DFT results

When N2 adsorbed on α-quartz SiO2(0001) with 9.7 geminal silanols per nm² (coverage 0.70 per nm², intact) is calculated with r2SCAN+rVV10, the E<sub>def</sub>(surface) is 0.00 eV, the E(adsorbate in adsorbed geometry) − E(relaxed free adsorbate) is 0.00 eV, the ΔE<sub>int</sub> of the deformed adsorbate and slab is -0.15 eV, the nonlocal dispersion component of E<sub>ads</sub> is -0.08 eV, the zero-point energy change upon adsorption (ΔZPE) is 0.01 eV and the largest harmonic wavenumber of the adsorbed species is 2427 1/cm.

When ZnEt2 adsorbed on amorphous Al2O3 with 7.2 F per nm² (coverage 0.45 per nm², intact) is calculated with r2SCAN+rVV10 (remark: one small patch, and a learned potential made the glass; the surface is metastable, as it has a lower form; at best metastable, as a reacted form is lower in r2SCAN+rVV10; a bond of the surface opens), the E<sub>def</sub>(surface) is 1.29 eV, the E(adsorbate in adsorbed geometry) − E(relaxed free adsorbate) is 1.09 eV, the ΔE<sub>int</sub> of the deformed adsorbate and slab is -3.44 eV and the nonlocal dispersion component of E<sub>ads</sub> is -0.40 eV.